DFT results

* Mg4Zn3O7 in R-3m, R-3m order with 14% unlike pairs: DFT (PBEsol) formation energy from the elements -2.21 eV/atom
* Zr4Si2CN in P-3m1: MS1 formation energy from the elements -0.96 eV/atom
* TiCoGe (titanium cobalt germanide) in Pnma: N12 formation energy from the elements -0.80 eV/atom
* Y2Ni2CGe2 in C2/m: DFT (PBEsol) formation energy from the elements -0.66 eV/atom
* Fe-Au compound FeAu in R-3m, FM spin arrangement: RPA@PBEsol (remark: doubtful: it includes the strain energy of another functional's geometry) formation energy from the elements 0.15 eV/atom
* CaPAsO6 in P312: revTPSS formation energy from the elements -2.08 eV/atom
* Ru-Co-Ni compound Ru2Co2Ni3 in Cmmm: DFT (PBEsol) formation energy from the elements 0.18 eV/atom
* Hg2Be2SeTe3 in P3m1: r2SCAN-L formation energy from the elements -0.22 eV/atom
* V2Ta3W2C7 (vanadium tantalum tungsten carbide) in R3m: SG4 (remark: doubtful: it includes the strain energy of another functional's geometry) formation energy from the elements -0.36 eV/atom
* Hf3AlN2 (hafnium aluminum nitride) in Immm: SOGGA formation energy from the elements -0.97 eV/atom
* NbSn3Se8 in P-3m1: r2SCAN+rVV10 (remark: doubtful: it includes the strain energy of another functional's geometry) formation energy from the elements -0.53 eV/atom
* YAu3O6 in C2/m: MACE-MPA-0+D3(BJ) (machine-learned potential) formation energy from the elements -1.11 eV/atom